DFT results

Task: estimate the vdW-DF-cx result for the (1 0 0) face of Al2Ni2Sc [P4/nmm, tetragonal] (slab thickness = 3.8 Å).
Answer: density of states within about 0.2 eV of the Fermi level 0.698 states/eV per atom

Task: estimate the HSEsol result for MgMnP [P4/nmm, tetragonal].
Answer: density of states within about 0.2 eV of the Fermi level 0.220 states/eV per atom, spin polarisation near the Fermi level -35.86 % and largest spin moment on one atom 3.692 μB

Q: What does LDA give for the (0 1 0) face of STi3 [Cmcm, orthorhombic] (slab thickness = 9.2 Å)?
A: The density of states within about 0.2 eV of the Fermi level is 1.130 states/eV per atom.

Task: estimate the HSE06 result for the (100) surface of HfCo4As2 [P42/mnm] (10.4 Å film).
Answer: density of states within about 0.2 eV of the Fermi level 0.148 states/eV per atom, spin polarisation near the Fermi level 23.71 % and largest spin moment on one atom 2.186 μB

Q: What does HISS give for the (1 1 0) face of AgAlAu2 [P4/mmm, tetragonal] (slab thickness = 6.6 Å) (remark: doubtful)?
A: The density of states within about 0.2 eV of the Fermi level is 0.229 states/eV per atom.

Task: estimate the r2SCAN+SOC result for the (0 1 0) face of AgAu3Sr2 [Cm, monoclinic] (slab thickness = 9.4 Å).
Answer: density of states within about 0.2 eV of the Fermi level 0.368 states/eV per atom

Task: estimate the r2SCAN+SOC result for the (0 1 0) face of Ag3Pt [C2/m, monoclinic] (slab thickness = 8.5 Å) (remark: doubtful).
Answer: density of states within about 0.2 eV of the Fermi level 0.266 states/eV per atom

Q: What does PBEsol give for the (1 0 0) face of CaGePt [Imm2, orthorhombic] (slab thickness = 6.5 Å)?
A: The density of states within about 0.2 eV of the Fermi level is 0.482 states/eV per atom.

Q: What does LDA give for a 2D sheet of ordered WSe0.5Te1.5 [Pm, monoclinic] (4-layer slab)?
A: The density of states within about 0.2 eV of the Fermi level is 0.213 states/eV per atom.

Q: What does HSE06 give for the (0 1 0) face of Mo2NiW3 [Amm2, orthorhombic] (slab thickness = 9.7 Å)?
A: The density of states within about 0.2 eV of the Fermi level is 0.583 states/eV per atom.

Task: estimate the HSE06 result for the (1 1 0) face of AuCuHfTi [P4mm, tetragonal] (slab thickness = 4.6 Å) (remark: doubtful).
Answer: density of states within about 0.2 eV of the Fermi level 0.644 states/eV per atom

Q: What does rev-vdW-DF2 give for Ge2Pd2Pt [Cmc2_1, orthorhombic]?
A: The density of states within about 0.2 eV of the Fermi level is 0.354 states/eV per atom.

Task: estimate the r2SCAN result for the (1 0 0) face of CuHf2In [I4/mmm, tetragonal] (slab thickness = 6.6 Å).
Answer: density of states within about 0.2 eV of the Fermi level 1.089 states/eV per atom

Task: estimate the r2SCAN result for a (11-20) surface slab of LaMg2Sn2Zn2 (around 9 Å in thickness, indices relative to the ordered structure's axes, outermost Mg exchanged for In).
Answer: density of states within about 0.2 eV of the Fermi level 0.294 states/eV per atom

Q: What does PBEsol give for the (0 1 0) face of AsCoSc2 [Amm2, orthorhombic] (slab thickness = 10.7 Å)?
A: The density of states within about 0.2 eV of the Fermi level is 0.640 states/eV per atom, the spin polarisation near the Fermi level is -5.42 % and the largest spin moment on one atom is 0.661 μB.

Task: estimate the SCAN+rVV10 result for the (1 1 0) face of Fe2RhTi [F-43m, cubic] (slab thickness = 4.2 Å) (remark: doubtful).
Answer: density of states within about 0.2 eV of the Fermi level 0.809 states/eV per atom, spin polarisation near the Fermi level -50.42 % and largest spin moment on one atom 3.041 μB